First-principles data

amorphous Ga-Zn oxide (Ga:Zn = 1:1), O atom (neighbours Ga at 1.91 Å (which has 4 O), Zn at 1.96 Å (3 O), Zn at 2.07 Å (4 O), Zn at 2.14 Å (4 O); 3.06 Å from the defect) at an O vacancy with one H 2.2 Å away (charge -1; as H on metal; the missing O was bonded to 1 Ga and 3 Zn; the metals nearest to the vacant site are Ga at 1.5 Å, Zn at 1.7 Å, Zn at 1.8 Å, Zn at 2.0 Å and Ga at 3.3 Å) by HSE06 ΔSCF on r²SCAN geometries (remark: not checked against measurements; a learned potential made the glass; metals trap two of the electrons; without the cell's charged background, about 0.2 eV higher per unit of positive charge) -> ΔE_B(O 1s) with respect to the pristine-film O average 0.34 eV
decomposition of surface-bound Al(CH3)2F to surface-bound Al(CH3)2 and fluorine adatom on Rh(100) by optB88-vdW//rev-vdW-DF2 (remark: the same calculation in rev-vdW-DF2 missed its lab check; only an estimate, as no saddle converged; a reactant or product has no intact minimum) -> E_TS − E(gas-phase reactant) -0.37 eV
wurtzite GaN with Zn on 16.7% of the cation sites and Zr on 16.7% of the cation sites, (0001) film at +2% biaxial strain, one quasi-random Ga32Zn8Zr8N48 cell, lowest unconstrained path found for polarization reversal in 48 formula units by r²SCAN+rVV10 (remark: not checked against measurements) -> ferroelectric switching barrier 82.1 meV per formula unit
gallium zinc oxide (amorphous, 5 Ga per 1 Zn), O atom (bonded to 2 Ga and 1 Zn; 3.79 Å from the defect) at interstitial H (charge -1; as H on metal; nearest metals Ga at 1.6 Å, Ga at 1.6 Å, Ga at 2.9 Å, Ga at 3.0 Å and Ga at 3.3 Å) by DFT (r2SCAN) (remark: not checked against measurements; a learned potential made the glass; usually not the lowest form at this charge; without the cell's charged background, about 0.2 eV higher per unit of positive charge; with the core hole its sign may differ) -> O 1s BE shift (initial state only) vs. mean O BE of the defect-free film -0.09 eV, initial-state ΔBE(O 1s) vs. the same atom without the defect -0.06 eV
reaction AlH(N(CH3)3)* → Al(N(CH3)3)* + H* on Al/Cu-terminated η2-CuAl(001) (axes b < c < a) by optB88-vdW//rev-vdW-DF2 (remark: this method puts whole depositions too far uphill) -> reaction energy with each species adsorbed separately 0.12 eV
gaseous POI, name: iodooxophosphorus by binary-encounter-Bethe (BEB) theory on Hartree-Fock orbitals with an ωB97M-V threshold (remark: this method missed its lab check) -> peak value of the total electron ionisation cross-section Q_ion 9.14 Å²
WC (tungsten carbide) in P-6m2, bound B–vacancy pair, with the vacancy on the W site,, B next to 2 C, including the vacancy's formation, B taken from B2H6 with release of H2, removed W referred to the pure element by DFT (r2SCAN) (remark: not checked against measurements) -> solution energy without ZPE correction 5.52 eV, ZPE-corrected solution energy 5.20 eV
β-Si3N4(0001) with 6.0 NH2 and 6.0 NH per nm², etch step (*N)2(*NH)HfF + HF(g) + H2O(g) → (*N)2HfF2···*NH2 + H2O(g) (HF adding across the Hf-N back bond (to *NH), with H2O as the proton's relay; Hf in place of the reacting Si atom; the site also has a dative bond to *NH), 1.50 nm² cell by rev-vdW-DF2//r²SCAN+rVV10 (remark: r2SCAN+rVV10 missed its lab check on barriers) -> activation barrier relative to the adsorbed reactants 0.65 eV